DFT results

At the PBE+D3(BJ) level, an ultrathin sheet of indium monosulfide (InS) (space group No. 194) (1 layer) shows an ionization potential of 6.41 eV.